Calculated properties

monochlorogermane (Cmc2₁), under biaxial strain of +1% in the (001) plane / rVV10 (remark: doubtful) / hole mass (harmonic mean over directions): 1.319 m_e
YTeF (P6₃/mmc), uniaxially strained by +3.6% along [112̄0] / HSE / computed band gap: 1.1 eV
BaPd2O3 (Cmmm) / PET-OMat-S (machine-learned potential) / volume: 17 Å³ per atom
CoPtAl₂ (P2₁) / BEEF-vdW / net magnetic moment: 0.2 μB per atom
Ba₂TiPbO₆ (P4/mmm) / r2SCAN+rVV10 (remark: doubtful: it includes the strain energy of another functional's geometry) / formation energy: -2.7 eV per atom
NbMoSi₂C₄ (P3m1), P3m1-type order, 30% pairs of dissimilar atoms / HSE / computed band gap: 0.0 eV
LaFeGa5 (P4/mmm) / PET-OMat-S (machine-learned potential) (remark: not the ground state) / lowest optical phonon at the zone centre (negative if imaginary): 53.21 cm⁻¹
CsCl-type InSe (Pm-3m) / r²SCAN / density of states within about 0.2 eV of the Fermi level: 0.290 states/eV per atom / mean Fermi velocity: 9.552 10⁵ m/s
Cd2SnSiP4 (I-4) / SOGGA11 / volume: 23 Å³ per atom
PdNi2Cd (P4/mmm) / AM05 / density of states within about 0.2 eV of the Fermi level: 1.132 states/eV per atom / mean Fermi velocity: 2.738 10⁵ m/s / spin polarisation near the Fermi level: -49.66 % / largest spin moment on one atom: 0.453 μB
Au5Mn2Sb (I4/mmm) / GGA-PBEsol / volume: 17 Å³ per atom
TaCo₆Cu (P4/mmm), uniaxially strained by +3% along [001] / vdW-DF-cx / density of states within about 0.2 eV of the Fermi level: 1.128 states/eV per atom / spin polarisation near the Fermi level: -80.72 % / largest spin moment on one atom: 1.640 μB